DFT results

Crystal, Space group, Theory, Result
In6N5P, P3m1, PET-OMAD-S (machine-learned potential), elastic constant C44 36.70 GPa
ordered Hf0.5Zr0.5S2, #7, PBE, density 5.491 g/cm³; mean distance to the nearest neighbour 2.533 Å; lattice constant a 6.091 Å; lattice constant b 6.407 Å; lattice constant c 6.167 Å; β of the conventional cell 90.35 °